Simulation summary

amorphous SiO$_{2}$ with 4.1 OH/nm², triethylaluminium adsorbed on a full inhibitor layer of (dimethylamino)trimethylsilane (bound by SiMe3(NMe2) + H* → SiC3H9* + C2H7N; 2.8 per nm²), 1.45 nm² cell by transition-state theory on ωB97M-V//r2SCAN+rVV10 (remark: not checked against measurements; one patch of a glass that a learned potential made; the slab has a lower form; with estimated vibrations) -> activation energy for molecular desorption from the Arrhenius equation at 250 °C 0.68 eV, common logarithm of k$_{des}$ in s⁻¹ for the molecularly adsorbed species leaving intact at 150 °C 9.4, common logarithm of k$_{des}$ in s⁻¹ for the molecularly adsorbed species leaving intact at 250 °C 11.0, common logarithm of k$_{des}$ in s⁻¹ for the molecularly adsorbed species leaving intact at 350 °C 12.0